DFT results

Within GGA-PBEsol, the (110) TaV₂Fe₃ surface [No. 123] (9.9 Å thin film) is found to have an electronic DOS in a window of about ±0.2 eV centered on the Fermi energy of 0.828 states/eV per atom.